Computed values

- outward migration of S at the FM Ni(100) surface, 1.8 S atoms/nm², from its most stable site 2.15 to 4.3 Å deep to that on the surface: rev-vdW-DF2 + harmonic transition-state theory (remark: not checked against measurements; a host atom moved far off its site; rough, as the saddle is mainly a motion of other atoms; the saddle leads to a state with a displaced host atom; almost no barrier, so only a formal rate) log₁₀(k/s⁻¹) at 200 °C 12.8, log₁₀(k/s⁻¹) at 300 °C 12.8, log₁₀(k/s⁻¹) at 400 °C 12.9
- interfacial As dangling bond (two Ga and one As back-bond) in Al2O3 on As-terminated GaAs(001), 1.6 Å into the GaAs from interface 2, the lower As-terminated (001) face of GaAs against Al2O3, total charge 0, reaction: As-H + H′2 → As-H′ + HH′: RPBE (remark: one path at one site in one model; an end point may not be fully relaxed; more than one step, with one saddle converged; not checked against measurements) relative energy of the transition structure (zero: neutral passivated defect alone + gaseous H2) 1.23 eV
- In-Zn-O in the amorphous phase (In:Zn at. ratio 5:1), O atom (bonded to 3 In; 3.27 Å from the defect) at interstitial H (charge +1; as a hydroxyl; nearest metals In at 2.4 Å, In at 2.6 Å, Zn at 2.8 Å, In at 2.8 Å and In at 2.8 Å): LAK on r2SCAN geometries (remark: such values missed their lab check; a learned potential made the glass) C_Q (e²qQ/h) of ¹⁷O 3.72 MHz
- AuAl2 (Fm-3m), Si on Al's site, rich limits set by the pure elements or spontaneous vacancies, ignoring other compounds: r²SCAN (remark: not checked against measurements) heat of solution of bulk silicon at the Au-rich limit 0.21 eV, heat of solution of bulk silicon at the Al-rich limit 0.93 eV
- dititanium nitride (P42/mnm, No. 136), Sb solute, rich limits set by the pure elements or spontaneous vacancies, ignoring other compounds: r²SCAN (remark: this method missed its lab check; may not be converged with the cell's size; this route is in doubt) Q (V_Ti mechanism, equilibrium, Ti-rich, from the most stable site) 4.20 eV, equilibrium activation energy Q for diffusion via Ti vacancies in the N-rich limit, measured from its lowest-energy site 2.00 eV
- Ga-Zn-O in the amorphous phase (Ga:Zn at. ratio 1:1), O atom (bonded to 1 Ga and 3 Zn; 3.96 Å from the defect) at an O vacancy (charge 0; the missing O was bonded to 2 Ga and 1 Zn; nearest metals Zn at 1.4 Å, Ga at 1.7 Å, Ga at 3.0 Å, Ga at 3.1 Å and Ga at 3.4 Å): r²SCAN (remark: not checked against measurements; a learned potential made the glass; with the core hole its sign may differ) initial-state ΔBE(O 1s) vs. the O mean in the defect-free film 0.25 eV, initial-state O 1s core-level shift (CLS) from the same atom's binding energy in the pristine structure -0.07 eV
- gas-phase dissociative electron attachment e⁻ + Te(NH2)(NEt2) → Te(NH2) + NEt2⁻: r2SCAN-D4//ωB97X-D3(BJ) (remark: not checked against measurements) reaction threshold energy from thermochemistry at 0 K 0.97 eV
- beta-Si3N4 (P63/m), C on Si's site next to Ti on Si's site, charge -1, spin 1/2, about Cs symmetry, nucleus: N with 1 C at 1.34 Å, 1 Si at 1.71 Å and 1 Ti at 1.99 Å, 1.99 Å from the atom with the most spin: r2SCAN on HSE06 geometries (remark: the sign means little, as η is near 1) ¹⁴N NQCC 3.22 MHz